Calculated properties

monoclinic KAg2Te2 (P2_1/m), (102) surface by r2SCAN+rVV10 => work function 4.3 eV
rhombohedral SrBi2Se4 (R-3m) by HSE06 hybrid DFT => calculated direct band gap 1.21 eV
tetragonal ZrWO4 (I4_1/amd) by r2SCAN+U => bulk elastic modulus 279 GPa
tetragonal Mn2Co (I4/mmm) by r2SCAN meta-GGA => mean atomic volume 13 Å3/atom
HP3-silicon(IV) sulfide by r2SCAN, without spin-orbit coupling, over all directions => conduction-band effective mass 0.53 m0
cubic Au2TiAl (Fm-3m), (331) surface by r2SCAN+rVV10 => E_surf 1.6 J/m2
monoclinic GeSiSe3 (P2_1/c) by HSE06 hybrid DFT => calculated bandgap 2.3 eV
tetragonal YZrRu2 (P4/mmm), (110) surface by DFT (PBEsol) => E_surf 2.0 J/m2
orthorhombic Y4CuTe3 (Cmcm), neutral Cu-site vacancy (V_Cu), copper chemical potential at its upper limit by r2SCAN meta-GGA => E_f 1.2 eV
monoclinic BiGa7Nb8O32 (Cm) by a learned potential, harmonic, on a structure that the potential relaxed and DFT didn't => lowest zone-center optical phonon frequency (MLIP, imaginary shown as negative) -92 1/cm, MLIP highest zone-center phonon frequency without the non-analytical correction 970 1/cm, lowest phonon frequency at cell-doubling wavevectors from a machine-learning potential (negative if imaginary) -92 1/cm, MLIP minimum phonon frequency ω_min (negative if imaginary, otherwise 0) -92 1/cm, maximum phonon frequency (machine-learning potential) 1062 1/cm
rhombohedral InSnCl3 (R-3) by vdW-DF-cx => net magnetic moment μ 0.0 μB per atom
cubic Sc2RhIn (Fm-3m) by r2SCAN meta-GGA => mass density 6.60 g cm⁻³, decomposition energy (negative if stable) 134 meV atom⁻¹, cohesive energy 4.66 eV/atom, N(EF) 0.55 per eV per atom